First-principles data

According to r2SCAN on HSE06 geometries, the oxygen-gallium pair (Oᵢ–Ga_Al) in α-Al₂O₃ (charge -1, spin 1/2, about C1 symmetry, nucleus: Ga with 6 O at 1.90 to 2.15 Å, part of the defect, 4.08 Å from the atom with the most spin) (remark: this charge is never the stable one; the isotropic part lacks core polarization; in a test radical the isotropic part was over 25% off the all-electron value) has an isotropic hf interaction constant a of ⁶⁹Ga of -39.8 MHz and a b(⁶⁹Ga) (axial hf term, A∥ = a + 2b) of 3.23 MHz.
At the DD-r2SCAN level, the vacancy-carbon pair (V_N–C_N) in β-Si₃N₄ (N sites: CN = 3 to Si, d_avg = 1.73 Å, and CN = 3 to Si, d_avg = 1.74 Å, M = 1 μB (q = +1), 0 μB (q = 0), metastable at q = +1) (remark: one charge is never the lowest (negative U)) shows a trap level E_t − E_v (+1/0) of 1.60 eV and a trap depth E_c − E_t (+1/0) of 5.35 eV.
According to r²SCAN, an In atom (bonded to 5 O; 3.78 Å from the defect) at interstitial H (charge +1; as a hydroxyl; nearest metals Zn at 2.4 Å, Ga at 2.7 Å, Zn at 2.8 Å, Ga at 2.8 Å and Zn at 2.9 Å) in low-density amorphous structure of InGaZnO₄ at 5.53 grams per cubic centimetre (remark: not checked against measurements; a learned potential made the glass; without the cell's charged background, about 0.2 eV higher per unit of positive charge; with the core hole its sign may differ) has an initial-state In 1s core-level shift (CLS) from the mean In binding energy in the defect-free film of 0.13 eV and an In 1s BE shift (initial state only, same atom, defective minus pristine) of 0.18 eV.
According to PBEsol + Landauer transport, Si at the Σ9 (114)[1-10] symmetric tilt grain boundary in fcc Rh (substituting for Rh, 0.82 solute atoms per nm²) (remark: the same calculation in r2SCAN missed its lab check on pure metals' clean boundaries; may not be converged) has an increase in resistance-area product over the clean boundary of 0.013 fΩ m², a resistance-area product of 0.432 fΩ m², an average electron reflection coefficient of 50.5 % and a Landauer G/A of 1.167 ×10¹⁵ S/m².
At the rev-vdW-DF2 on r2SCAN+rVV10 geometries level, one Br atom on suspended 1H-WSe₂ monolayer with a closest-spaced top–bottom pair of Se vacancies (atom at the site where it lands) shows a total magnetization of 1 μ_B.
At the rev-vdW-DF2 level, PF₃(ads) → PF₂(ads) + F(ads) on RuAl(110) with mixed Al/Ru termination (remark: not checked against measurements) shows a reaction energy with each species adsorbed separately of -0.51 eV.
At the PBE0-D3(BJ)/SMD//B3LYP-D4 level, the aqueous oxidation of the Si-H bond of SiH2(GeH3)-H (a cluster model of SiGe) by H2O2 with NH3 (3 further explicit waters, etchant at 1 mol/L, its parts already together, multistep oxidation) (remark: this method missed its lab check; the change with temperature is unreliable) shows a per-bond log10 TST rate (rate in s⁻¹) for 1 M preassociated etchant at T = 80 °C of -2.7.
At the r²SCAN level, an In atom (bonded to 6 O; 2.62 Å from the defect) at interstitial H (charge +1; as a hydroxyl; nearest metals Zn at 2.5 Å, Zn at 2.5 Å, In at 2.6 Å, In at 2.7 Å and In at 2.8 Å) in amorphous 1:3:2 indium-gallium-zinc oxide (remark: not checked against measurements; a learned potential made the glass; without the cell's charged background, about 0.2 eV higher per unit of positive charge; with the core hole its sign may differ) shows an initial-state In 1s core-level shift (CLS) from the mean In binding energy in the defect-free film of 0.16 eV and an In 1s BE shift (initial state only, same atom, defective minus pristine) of 0.42 eV.
According to HSE06+D3(BJ), an O vacancy near the interface of amorphous HfO2 on monolayer WS2 (1.6 Å into the amorphous HfO2 from interface 2, at a site bonded to 3 Hf, Fermi level at the VBM of monolayer WS2, against O2 molecules) (remark: one site in one model; not checked against measurements) has an E_f (q = 0) of 6.01 eV.
According to PBE0-D3(BJ)/SMD//B3LYP-D4 with no outer waters, the aqueous conversion of [Zr(HPO4)2(OH)(H2O)2]⁻ (pentagonal bipyramidal, singlet, ligand bound by 4 phosphoryl O, protonated at phosphoryl O ×2) to [Zr(HPO4)(H2PO4)(OH)2(H2O)]⁻ (octahedral, singlet, ligand bound by 3 phosphoryl O, protonated at phosphoryl O ×3) (balanced by liquid water; ligand, in any protonation state: phosphate) (remark: not checked against measurements) has a standard ΔG at 25 °C of -2.7 kJ/mol.
According to harmonic transition-state theory on optB88-vdW//rev-vdW-DF2, the reaction Ru(Me-amd)2(CO)2* → Ru(Me-amd)2(CO)* + CO* on Ru(10-15) precovered with 5.9 Si per nm² (1.69 nm² cell, Me-amd: N,N'-dimethylacetamidinate) (remark: the same calculation in rev-vdW-DF2 missed its lab check on clean surfaces' barriers; an adsorbed state may be short-lived; no saddle, as the path falls straight to the products; may be too fast, as any rise to the separated fragments isn't counted) has a log10 of the rate constant of the forward reaction in s⁻¹ at 200 °C of 12.3, a log10 of the rate constant of the forward reaction in s⁻¹ at 300 °C of 12.4 and a log10 of the rate constant of the forward reaction in s⁻¹ at 400 °C of 12.5.
According to r2SCAN ΔSCF on HSE06 geometries, a Ga atom (bonded to 3 O at 1.77 to 1.95 Å and 1 N at 1.95 Å; 2.4 Å from the defect's centre; 1.2 Å into the amorphous SiO2 from the interface at the N face (000-1) of GaN) at interstitial H (charge +1; 3.4 Å into the amorphous SiO2 from the interface at the N face (000-1) of GaN) in a stack of SiO₂/GaN (polar faces) (remark: atoms' shifts narrowly missed their lab check; one small model of the interface) has a Ga 2p core-level shift relative to the same atom in the defect-free structure of 1.37 eV.
At the RPBE level, interfacial Ru at coincident Cu(111)/W(110) (one solute per 1.11 nm² of interface, lattice-matched at 10:8 surface cells with a 5.3° twist, mismatch strain of -0.3% and -2.3% taken up by W) (remark: the same calculation in r2SCAN missed its lab check; an idealized interface, with no sites tried inside the W; the conductor would break within itself first) shows a Rice-Wang strengthening energy per solute atom (positive = strengthening, negative = embrittling), solute remaining on the W surface of -0.11 eV.
According to transition-state theory on r2SCAN+rVV10, a single bismuth adatom on a bare InP(110) surface (remark: this method missed its lab check on barriers) has a k_hop,2 per path, second-easiest direction (T = 25 °C) of 1.7e-06 s⁻¹, a k_hop,2 per path, second-easiest direction (T = 100 °C) of 0.0075 s⁻¹, a k_hop,2 per path, second-easiest direction (T = 250 °C) of 110 s⁻¹ and a k_hop,2 per path, second-easiest direction (T = 400 °C) of 22000 s⁻¹.
At the rev-vdW-DF2 level, the reaction HfH(cyclo[CCHCHCHCH])Cp(NH)Cl* → Hf(cyclo[CCHCHCHCH])Cp(NH)Cl* + H* on Hf/N-terminated HfN(100) (remark: this method puts whole depositions too far uphill) shows a reaction energy with each species adsorbed separately of 0.74 eV.
At the r²SCAN level, Mo at the Rh/TaN coincidence phase boundary, (111) plane of Rh against the N-terminated (0001) plane of WC-type TaN (1 solute per 1.00 nm², 16:13 surface unit cell match, twist angle 13.9°, TaN strain 1.5% and 1.5%) (remark: not checked against measurements; an idealized interface, with no sites tried inside the TaN) shows a segregation energy at the most stable site, relative to a substitutional site in bulk Rh (negative = favorable segregation) of -0.32 eV.